Computed values

At the HSE06 level, Si at the Al position in θ-alumina (charge 0, spin 1/2, on the Al site with 4 O at a mean 1.77 Å, about C1 symmetry, nucleus: O with 1 Si at 1.75 Å and 3 Al at 1.99 to 2.07 Å, 1.75 Å from the atom with the most spin) (remark: this charge is never the stable one) shows a spin-up minus spin-down p occupation in the atom's PAW sphere of 0.042 electrons.
According to HSE06, the complex formed by Y at the Al position and B at the Al position in wurtzite aluminum nitride (charge +1, spin 1/2, about Cs symmetry, nucleus: N with 1 B at 1.46 Å, 2 Al at 1.91 to 1.92 Å and 1 Y at 2.22 Å, 3.31 Å from the atom with the most spin) has a spin-up minus spin-down p occupation in the atom's PAW sphere of 0.014 electrons.